Calculated properties

Task: estimate the DFT-PBEsol result for Hg substituting for In in delafossite CuInO2 in R-3m (1 in 7) (remark: doubtful).
Answer: computed width of the largest electronic gap close to EF 0.330 eV

Task: estimate the LAK result for In8P3As5 in P2.
Answer: computed width of the largest electronic gap close to EF 0.906 eV and computed energy gap between occupied and unoccupied states 0.906 eV